DFT results

Ni2KSe2 (space group I4/mmm, no. 139), at the lattice parameters of KNi2S2
functional: DFT-PBEsol
bulk modulus K: 84 GPa

Mn2PdCu3Fe6 (space group P4/mmm, no. 123)
functional: PET-OMat-S (machine-learned potential)
bulk modulus K: 146 GPa

FeLa2Te (space group R-3m, no. 166), at the lattice parameters of La2GaTe
functional: DFT-PBEsol
bulk modulus K: 33 GPa

AuCu3-type Al3Pu
functional: DFT-PBEsol
remark: not the ground state
bulk modulus K: 85 GPa

Cu3GeS4 (space group Pmn21, no. 31)
functional: MACE-MPA-0 (machine-learned potential)
bulk modulus K: 68 GPa

ordered BaZn3.5Cd0.5 (space group P-4m2, no. 115)
functional: PET-OMat-S (machine-learned potential)
remark: doubtful: it relaxed to a cell whose proportions differ from the given one's by over 8%
bulk modulus K: 38 GPa

Ga2CaTe4 (space group Cccm, no. 66)
functional: PET-OMat-S (machine-learned potential)
bulk modulus K: 23 GPa

CdHg2Zn2Se5 (space group R3m)
functional: DFT-PBEsol
bulk modulus K: 55 GPa

PbCu7 (space group Fm-3m, no. 225)
functional: GFN1-xTB (tight binding)
bulk modulus K: 74 GPa

PtSbSe (space group Pmn21)
functional: PET-OMAD-S (machine-learned potential)
bulk modulus K: 101 GPa

GaLiSe2 (space group P-4m2, no. 115)
functional: DFT-PBEsol
bulk modulus K: 41 GPa

BAl2Sb2As (space group P3m1, no. 156)
functional: DFT-PBEsol
bulk modulus K: 61 GPa

SiSb4S7 (space group P-3m1, no. 164)
functional: r2SCAN+rVV10
bulk modulus K: 39 GPa

SrSnO3 (space group R-3)
functional: DFT-PBEsol
bulk modulus K: 118 GPa

Ni7Cu2 (space group P-31m)
functional: MEAM (force field)
bulk modulus K: 178 GPa

Cu10PtNi5 (space group Cmmm, no. 65)
functional: MACE-MPA-0 (machine-learned potential)
bulk modulus K: 152 GPa

Hg2Mg4SeTe5 (space group Cm, no. 8)
functional: MACE-MPA-0 (machine-learned potential)
bulk modulus K: 34 GPa

ordered CdS0.5Se0.25Te0.25 (space group P3m1, no. 156)
functional: Stillinger-Weber (force field)
bulk modulus K: 53 GPa

PdGe (space group Cmcm, no. 63), at the lattice parameters of PdSb
functional: DFT-PBEsol
bulk modulus K: 42 GPa

Ga5IrLa (space group P4/mmm, no. 123)
functional: PET-OMat-S (machine-learned potential)
bulk modulus K: 80 GPa

NaMnAs (space group P4/nmm), at 4.5 GPa
functional: DFT-r2SCAN
remark: doubtful: it relaxed to a cell whose proportions differ from the given one's by over 8%
bulk modulus K: 47 GPa

Pb5Ti3 (space group Pmmm, no. 47)
functional: PET-OMat-S (machine-learned potential)
bulk modulus K: 60 GPa

GdKSeS (space group P2/m, no. 10)
functional: DFT-r2SCAN
bulk modulus K: 41 GPa

Cu7Nb (space group Fm-3m, no. 225)
functional: DFT-PBEsol
bulk modulus K: 160 GPa